At the HSE06 level, As on Si's site next to a vacancy of Si in alpha-quartz SiO2 in P3221 (charge 0, spin 1/2, about C1 symmetry, nucleus: O with 2 Si at 1.67 Å, part of the defect, 2.88 Å from the atom with the most spin) shows a ¹⁷O A_iso of 0.59 MHz, an axial component of the ¹⁷O hyperfine tensor, (A∥ − A_iso)/2 of -0.33 MHz, an oxygen-17 quadrupole coupling constant (QCC) of -7.93 MHz, a η_EFG of 0.03 and a spin density integrated over the atom's Voronoi cell of -0.001 electrons.
At the HSE06 level, Mg substituting for Hf complexed with the O vacancy (Mg_Hf–V_O) in m-hafnium oxide (charge +1, spin 1/2, on the O site with 3 Hf at a mean 2.08 Å, about C1 symmetry, nucleus: O with 1 Mg at 2.18 Å and 2 Hf at 2.18 to 2.28 Å, with the most spin) (remark: this charge is never the stable one) shows a ¹⁷O A_iso of -44.9 MHz, an axial component of the ¹⁷O hyperfine tensor, (A∥ − A_iso)/2 of -123 MHz, an oxygen-17 quadrupole coupling constant (QCC) of -14.2 MHz, a η_EFG of 0.10, a spin density integrated over the atom's Voronoi cell of 0.828 electrons and a net s-electron spin within the atom's projector augmented-wave sphere of 0.012 electrons.